| Compound | System | Method | min. Al-Ru bond distance [Å] | d_max(Al–Ru) [Å] | Al-Al bond length (min) [Å] | Maximum bond distance r_max(Al–Al) [Å] | Substrate–adsorbate bond distance d(Al–O) [Å] |
|---|---|---|---|---|---|---|---|
| bare RuAl(110) | surface Al atom (bonded to 6 Ru and 3 Al, and to O of the adsorbate; 0.1 Å above the adsorbate-free surface's top heavy atom) beside intact adsorbed EtCOOH, coverage 1.00 per nm² | r2SCAN+rVV10 | 2.52 | 2.68 | 2.95 | 3.02 | 1.93 |